Calculations on Pd (space group Fm-3m) (-1.5% biaxial strain in the (111) plane) with DFT-PBEsol yield a basal-plane resistivity due to electron-phonon scattering at 300 K of 6.924 micro-ohm cm, a phonon-limited electrical resistivity ρ_c at 300 K of 7.960 micro-ohm cm, a λ of 0.327 and an electron MFP at 300 K of 8.248 nm. In the lab, unstrained Pd (Fm-3m) shows a resistivity of 10.8 μΩ cm (bulk value).
With DFT-r2SCAN, we obtain for RhIr2 (space group P-3m1) a basal-plane resistivity due to electron-phonon scattering at 300 K of 5.077 micro-ohm cm, a phonon-limited electrical resistivity ρ_c at 300 K of 5.607 micro-ohm cm, a λ of 0.395 and an electron MFP at 300 K of 8.332 nm.
With DFT-r2SCAN, we obtain for Co2Ge2Si (space group P-3m1) a basal-plane resistivity due to electron-phonon scattering at 300 K of 45.78 micro-ohm cm, a phonon-limited electrical resistivity ρ_c at 300 K of 46.64 micro-ohm cm, a λ of 0.339 and an electron MFP at 300 K of 5.557 nm.
With DFT-PBEsol, we obtain for ZnNiSb2 (space group P-3m1) (on the lattice of AuNiSb2) a basal-plane resistivity due to electron-phonon scattering at 300 K of 17.92 micro-ohm cm, a phonon-limited electrical resistivity ρ_c at 300 K of 21.16 micro-ohm cm, a λ of 0.459 and an electron MFP at 300 K of 7.736 nm.
Calculations on Hf6CO2 (space group P-31m) with DFT-r2SCAN yield a basal-plane resistivity due to electron-phonon scattering at 300 K of 117.1 micro-ohm cm, a phonon-limited electrical resistivity ρ_c at 300 K of 142.2 micro-ohm cm, a λ of 0.861 and an electron MFP at 300 K of 1.702 nm.
With DFT-r2SCAN, we obtain for Sc2Ru4ZnGa (space group P4/mmm) a basal-plane resistivity due to electron-phonon scattering at 300 K of 42.73 micro-ohm cm, a phonon-limited electrical resistivity ρ_c at 300 K of 44.65 micro-ohm cm, a λ of 1.007 and an electron MFP at 300 K of 1.890 nm.
With DFT-PBEsol, we obtain for Rh5Pt (space group P4/mmm) a basal-plane resistivity due to electron-phonon scattering at 300 K of 5.665 micro-ohm cm, a phonon-limited electrical resistivity ρ_c at 300 K of 6.505 micro-ohm cm, a λ of 0.387 and an electron MFP at 300 K of 6.797 nm.
Calculations on YAuNiGe2 (space group I-4m2) (lattice parameters set to YCuNiGe2 values) with DFT-r2SCAN yield a basal-plane resistivity due to electron-phonon scattering at 300 K of 21.94 micro-ohm cm, a phonon-limited electrical resistivity ρ_c at 300 K of 10.60 micro-ohm cm, a λ of 0.384 and an electron MFP at 300 K of 8.468 nm.
Calculations on TaRh2Ga (space group P4/mmm) (lattice parameters set to VRh2Ga values) with DFT-r2SCAN yield a basal-plane resistivity due to electron-phonon scattering at 300 K of 8.517 micro-ohm cm, a phonon-limited electrical resistivity ρ_c at 300 K of 7.576 micro-ohm cm, a λ of 0.403 and an electron MFP at 300 K of 14.79 nm.
Calculations on SrAu2P (space group I-4m2) with DFT-r2SCAN yield a basal-plane resistivity due to electron-phonon scattering at 300 K of 166.3 micro-ohm cm, a phonon-limited electrical resistivity ρ_c at 300 K of 114.9 micro-ohm cm, a λ of 1.457 and an electron MFP at 300 K of 2.122 nm.
Calculations on Lu3GeS2 (space group P-3m1) with DFT-r2SCAN yield a basal-plane resistivity due to electron-phonon scattering at 300 K of 30.47 micro-ohm cm, a phonon-limited electrical resistivity ρ_c at 300 K of 34.73 micro-ohm cm, a λ of 0.384 and an electron MFP at 300 K of 6.961 nm.
Calculations on Ti4InC2S (space group P-6m2) with DFT-r2SCAN yield a basal-plane resistivity due to electron-phonon scattering at 300 K of 14.22 micro-ohm cm, a phonon-limited electrical resistivity ρ_c at 300 K of 34.08 micro-ohm cm, a λ of 0.141 and an electron MFP at 300 K of 14.97 nm.
Calculations on C40 tantalum disilicide with DFT-PBEsol yield a basal-plane resistivity due to electron-phonon scattering at 300 K of 40.33 micro-ohm cm, a phonon-limited electrical resistivity ρ_c at 300 K of 22.53 micro-ohm cm, a λ of 0.382 and an electron MFP at 300 K of 7.609 nm. Experimentally, it has a resistivity of 40.1 μΩ cm (CrSi2 type, single crystal, in the basal plane, 298 K) and a resistivity of 20.2 μΩ cm (CrSi2 type, single crystal, along c, 298 K).
Calculations on PtRu (space group R-3m) (lattice parameters set to PtCu values) with DFT-r2SCAN yield a basal-plane resistivity due to electron-phonon scattering at 300 K of 9.760 micro-ohm cm, a phonon-limited electrical resistivity ρ_c at 300 K of 7.823 micro-ohm cm, a λ of 0.609 and an electron MFP at 300 K of 5.024 nm.
With DFT-r2SCAN, we obtain for NbW3CN3 (space group P-6m2) a basal-plane resistivity due to electron-phonon scattering at 300 K of 24.84 micro-ohm cm, a phonon-limited electrical resistivity ρ_c at 300 K of 19.07 micro-ohm cm, a λ of 0.523 and an electron MFP at 300 K of 6.656 nm.
With DFT-PBEsol, we obtain for Ti2P (space group P-62m) a basal-plane resistivity due to electron-phonon scattering at 300 K of 144.1 micro-ohm cm, a phonon-limited electrical resistivity ρ_c at 300 K of 185.1 micro-ohm cm, a λ of 0.598 and an electron MFP at 300 K of 1.930 nm.